First-principles data

compound; symmetry; theory; calculated excess of the least direct gap over the band gap by DD-RSH-CAM [eV]
Ga6S7; P3m1, No. 156; DD-RSH-CAM with spin-orbit coupling; 0.17
SbS2; C2/m; DD-RSH-CAM with spin-orbit coupling; 0.68
BaCN2; R-3m, No. 166; DD-RSH-CAM with spin-orbit coupling; 1.15
Cd2O(OH)2; P-3m1, No. 164; DD-RSH-CAM with spin-orbit coupling; 0.00
LiH; P63/mmc; DD-RSH-CAM; 1.38
GaSe; C2/m, No. 12; DD-RSH-CAM with spin-orbit coupling; 0.79
CuGaI4; I-4, No. 82; DD-RSH-CAM with spin-orbit coupling; 0.20
KSnH3; Cm, No. 8; DD-RSH-CAM with spin-orbit coupling; 0.60